First-principles data

r2SCAN predicts that phosphorus dissolved at low concentration in C54 TiSi₂ (Fddd) (remark: it replaces Si) has a solution enthalpy at the solid solubility limit of 0.52 eV and a relaxation volume ΔV_rel of -1.6 Å³ per solute atom. HSE06 predicts that Li on Mg's site next to a vacancy of Mg in MgO (Fm-3m) has a (−/0) charge transition level above the VBM of 1.27 eV, a (−/0) charge transition level below the CBM of 5.27 eV, a (2−/−) charge transition level above the VBM of 1.34 eV, a (2−/−) charge transition level below the CBM of 5.21 eV, a (3−/2−) charge transition level above the VBM of 1.74 eV and a (3−/2−) charge transition level below the CBM of 4.80 eV. r²SCAN with HSE06 band edges predicts that a Fe-for-Li substitution (Fe_{Li}) in monoclinic LiPrO₂ (P2₁/c) (under the most favorable growth conditions for the defect) (remark: further charges may be stable) has a formation energy for EF in the middle of the band gap of 0.75 eV. r2SCAN predicts that the (101) surface of tetragonal GeSi₃ (P4̄m2) (outermost layer 2 Si, subsurface GeSi) has a vacuum work function of 4.78 eV.